Computed values

Compound, Space group, Case, Method, Remark, Energy relative to its best terrace site [eV]
cubic copper, Fm3̄m, "atomic boron adsorbed on the (111) surface, hcp-hollow B, 3-fold coordinated by terrace Cu in the middle of a terrace 12.4 Å across, non-reconstructed (557) slab with close-packed A-type edges (square microfacets), 7.6 Å of step per B atom", r2SCAN+rVV10 on rescaled PBEsol geometries, not checked against measurements, 0.00
hexagonal ruthenium, P6₃/mmc, "atomic silicon adsorbed on the (0001) surface, Si at the square-microfacet, close-packed A step of an unreconstructed (011̄9) surface (A and B steps alternate, terraces 10.5 Å wide on average), one Si per 8.1 Å of step edge, with 2 Ru neighbours at the step foot, 2 at the step edge and 1 on the terrace", RPBE on rescaled PBEsol geometries, not checked against measurements, -1.05
cubic molybdenum, Im3̄m, "atomic silicon adsorbed on the (110) surface, unreconstructed stepped (5 4 1̄) slab, [11̄1]-oriented steps, terraces 11.5 Å wide, one Si adatom every 8.1 Å along the step, bound to 2 step-base, 1 terrace and 1 step-edge Mo atoms", RPBE on rescaled PBEsol geometries, not checked against measurements, -0.69
cubic nickel monoaluminide, Pm3̄m, "atomic oxygen adsorbed on the (110) surface, stepped (5 4 1̄) surface, unreconstructed, step direction [11̄1], 10.5 Å terrace width, O midway across the terrace with 9.9 Å of step per O, bonded to 2 Al and 1 Ni on the terrace", RPBE on rescaled PBEsol geometries, not checked against measurements, 0.03
cubic iridium, Fm3̄m, "atomic hydrogen adsorbed on the (111) surface, vicinal (332) face without reconstruction, 12.5 Å terraces separated by close-packed B ledges (triangular microfacets), one H per 8.1 Å of ledge, occupying an hcp hollow at the centre of the terrace and bonding to 3 terrace Ir", r2SCAN+rVV10 on rescaled PBEsol geometries, not checked against measurements, 0.13
cubic titanium nitride, Fm3̄m, "atomic copper adsorbed on the (100) surface, unreconstructed vicinal (501) surface, steps along [010], 10.5 Å terraces, one Cu per 8.4 Å of step, Cu at the step bonded to 1 step-edge N, 1 step-foot N, 1 subsurface Ti and 2 step-edge Ti", PBEsol, not checked against measurements, -1.38